First-principles data

| Formula | Symmetry | Method | Superconducting temperature by anisotropic Eliashberg theory in r2SCAN, with any correction for spin-orbit coupling [K] |
|---|---|---|---|
| Sc2InS | R-3m | anisotropic Eliashberg theory in r²SCAN | 0.0 |
| Sc3PS2 | Immm | anisotropic Eliashberg theory in r²SCAN | 0.2 |